Simulation summary

When TlCu3Br4 (I-42m) is calculated with r²SCAN+rVV10, the formation energy is -0.39 eV per atom.
We ran DFT-r2SCAN on TlCu2FeS3 (Pma2) and found that its largest atomic moment is 3.14 μB, its magnetisation is 0.00 T and its lead of parallel spins over the best other order is -368 meV per magnetic atom.
We ran DFT-r2SCAN on Ba7Rh13 (P-3m1) and found that its formation energy is -0.09 eV per atom.
We ran r²SCAN, static, by perturbation theory on B2 Ba1 F2 O3 (P31m) and found that its powder's static d is 1.23 pm/V and its largest static d for like polarisations is 2.39 pm/V.
We ran DFT-PBE on Al1 Ni2 Si1 (Fm-3m) and found that its density is 6.21 g/cm³, its energy above competing phases is 51 meV/atom, its cohesive energy is 4.90 eV/atom and its states at Fermi level is 0.30 per eV per atom.
When Cr1 Mo1 O4 (Cmmm) (transition: Curie) is calculated with r²SCAN+U fit to orders, mean field, the mean-field Curie temperature by the fit to orders is 273 K.
When K2(AsF6)F (C2/m) is calculated with DFT-r2SCAN, the net magnetic moment is 0.00 μB per atom.
When Li3NbS4 (Pmn21) is calculated with DFT-r2SCAN, the volume is 17.8 Å³ per atom.